We ran GGA-PBE on RbLaRu2O6 (P4/mmm) and found that its a is 4.036 Å and its lattice constant c is 7.736 Å. When Cu2PdSn (P21/m) is calculated with r²SCAN, the a is 4.799 Å, the b-axis length is 4.450 Å, the lattice constant c is 5.535 Å, the theoretical density is 9.898 g cm⁻³, the average nearest-neighbor distance ⟨d_NN⟩ is 2.621 Å and the lattice parameter β (conventional cell) is 91.27 deg. When KBa3Ru2O9 (P63/mmc) is calculated with GGA-PBE, the a is 5.890 Å and the lattice constant c is 17.00 Å. When PdSe (P6₃/mmc) is calculated with GGA-PBEsol, the a is 3.826 Å, the lattice constant c is 5.641 Å, the theoretical density is 8.610 g cm⁻³, the average nearest-neighbor distance ⟨d_NN⟩ is 2.621 Å and the separation of the closest pair of atoms is 2.621 Å. In the lab, PdSe (P42/m) shows a density of 7.8 g/cm³. We ran GGA-PBE on Mg₃ZnO₄ (R3̄m) and found that its a is 3.022 Å and its lattice constant c is 29.55 Å. We ran GGA-PBEsol on Ge substituting for P in Li2BaMgP2O8 (P-3) (1 in 6) and found that its a is 5.078 Å, its lattice constant c is 7.090 Å, its average bond length at the dopant site (4 nearest neighbors) is 1.758 Å and its ΔV/V (per-atom volumes) is 1.898 %. We ran LDA on Mn on the Fe site (4-fold site) in Fe₅B₂Si (I4/mcm) (x_Mn = 5%) and found that its a is 5.415 Å, its lattice constant c is 9.875 Å, its average bond length at the dopant site (4 nearest neighbors) is 2.157 Å and its ΔV/V (per-atom volumes) is -0.014 %. We ran GGA-PBE on Si substituting for P in InGaPSb (P3m1) (under -2.4% of biaxial strain in the (0001) plane (on the ordered crystal's own axes), 11.1% Si) and found that its a is 4.187 Å, its lattice constant c is 7.172 Å, its average bond length at the dopant site (4 nearest neighbors) is 2.506 Å and its ΔV/V (per-atom volumes) is 0.472 %.